Calculated properties

Calculations on S_Cl in Li2ZnCl4 (I41/amd, #141) (1 out of 16) with optB88-vdW (remark: doubtful) yield a total spin moment m_s of the cell of 1 μ_B and a largest on-site spin moment of 0.775 μ_B.

With PBE, we obtain for Ta_Hf in tetragonal HfO2 (1 out of 8) a total spin moment m_s of the cell of 0.999 μ_B and a largest on-site spin moment of 0.688 μ_B.

Calculations on Cl_O (next to 1 Mg and 3 Zn) in Mg2CdZnO4 (P3m1, #156) (x_Cl = 25%) with PBE0 (remark: doubtful) yield a total spin moment m_s of the cell of 0.120 μ_B and a largest on-site spin moment of 0.029 μ_B.

With optB88-vdW, we obtain for Fe substituting for Ga (site 1 of 4) in InGa4AlP6 (P3m1) (1 in 12) (remark: doubtful: the moment doesn't fit the electron count, so bands are partly filled on this k-mesh) a total spin moment m_s of the cell of 4.058 μ_B and a largest on-site spin moment of 3.230 μ_B.

With PBEsol, we obtain for V_Fe^{×} in FeSbO4 (Cmmm, #65) (24-atom simulation cell) (remark: doubtful: the moment doesn't fit the electron count, so bands are partly filled on this k-mesh) a total spin moment m_s of the cell of 3.778 μ_B and a largest on-site spin moment of 2.307 μ_B.

With PBE, we obtain for Sb_Si (site 2 of 2) in α-Si3N4 (P31c, #159) (1 out of 12) a total spin moment m_s of the cell of 0.999 μ_B and a largest on-site spin moment of 0.217 μ_B.

With PBE, we obtain for Sn_As (site 1 of 2) in Na2LiGaAs2 (Cmce, #64) (1 out of 8) (remark: doubtful: the moment doesn't fit the electron count, so bands are partly filled on this k-mesh) a total spin moment m_s of the cell of 0.790 μ_B and a largest on-site spin moment of 0.109 μ_B.

Calculations on a neutral Ba vacancy (site 1 of 2) in Ba3CaRu2O9 (P63/mmc) (30-atom cell) with PBEsol (remark: doubtful: the cell isn't fully relaxed) yield a total spin moment m_s of the cell of 5.054 μ_B and a largest on-site spin moment of 1.023 μ_B.

Calculations on Sb_S in Cd4SSeTe2 (Pm, #6) (1 out of 4) with PBEsol (remark: doubtful) yield a total spin moment m_s of the cell of 0.237 μ_B and a largest on-site spin moment of 0.036 μ_B.

Calculations on V_Mg^{×} (site 2 of 2) in Mg2SnSiN4 (I-4, #82) (40-atom simulation cell) with PBEsol yield a total spin moment m_s of the cell of 2 μ_B and a largest on-site spin moment of 0.241 μ_B.

With revTPSS, we obtain for a neutral Sc vacancy (site 1 of 2) in Sc2InAl3N6 (Amm2) (24-atom cell) (remark: doubtful: the moment doesn't fit the electron count, so bands are partly filled on this k-mesh) a total spin moment m_s of the cell of 1.875 μ_B and a largest on-site spin moment of 0.424 μ_B.

Calculations on Cl_S (next to 3 In) in InGaSSe (P3m1, #156) (1 out of 8) with revPBE+D3(BJ) (remark: doubtful: the moment doesn't fit the electron count, so bands are partly filled on this k-mesh) yield a total spin moment m_s of the cell of 0.556 μ_B and a largest on-site spin moment of 0.132 μ_B.